First-principles data

When CC(O)O(ads) → CO2(ads) + C(ads) on Ru(10-15) is calculated with rev-vdW-DF2 (remark: this method missed its lab check), the activation barrier relative to the adsorbed reactant is 1.09 eV.
When the reaction N2H4* → NH2NH* + H* on Mo(110) precovered with 12.5 NH per nm² (1.12 nm² cell) is calculated with RPBE//rev-vdW-DF2 (remark: the barrier may be too high, as the path starts above the reactants' lowest state; the reactant is unbound in this method, so this means little), the activation barrier relative to the adsorbed reactant is 1.33 eV.
We ran optB88-vdW//rev-vdW-DF2 on Ta(C2H5)F4* → Ta(C2H4)F4* + H* on the Al-terminated Al3Ta(110) surface (remark: the same calculation in rev-vdW-DF2 missed its lab check; the barrier may be too low, as DFT didn't follow the whole path) and found that its activation barrier relative to the adsorbed reactant is 0.77 eV.
We ran rev-vdW-DF2 on *CH3NH decomposition to *CH3 + *NH over the Ni/Si-terminated (010) facet of NiSi (lattice constants b < a < c) (remark: this method missed its lab check) and found that its activation barrier relative to the adsorbed reactant is 1.85 eV.
When C6* (chain) → CCCCC* + C* on Rh(111) (chain-C6: a chain of bare carbon atoms) is calculated with RPBE//rev-vdW-DF2, the activation barrier relative to the adsorbed reactant is 1.29 eV.
We ran RPBE//rev-vdW-DF2 on SiH2OC(CH3)(CHC(CH3)(O))(ads) → SiHOC(CH3)(CHC(CH3)(O))(ads) + H(ads) on Ir(211) (remark: a pose with a barely broken bond is lower; the saddle is mainly another motion than the bond's breaking) and found that its activation barrier relative to the adsorbed reactant is 0.28 eV.
When SiHCl2* → SiCl2* + H* on C49 TiSi2(021) (Si-terminated, a < c < b setting) is calculated with optB88-vdW//rev-vdW-DF2 (remark: the same calculation in rev-vdW-DF2 missed its lab check), the activation barrier relative to the adsorbed reactant is 0.48 eV.